HSE06 run on NaAgGeF₆ (P2₁/c, monoclinic) finished: calculated least direct gap = 4.78 eV, calculated band gap with spin-orbit coupling = 4.68 eV, density = 4.00 g/cm³, energy above competing phases = 14 meV/atom
r2SCAN run on Mo₃CP (Cmcm, orthorhombic) finished: volume = 12.8 Å³/atom
r2SCAN+rVV10 run on TiSn₂ (Fddd, orthorhombic) finished: volume = 20.6 Å³/atom
r2SCAN run on Ti₄V₂Ga₂Ge₄C₃ (C2/c, monoclinic) finished: shear modulus = 98 GPa, Young's modulus = 240 GPa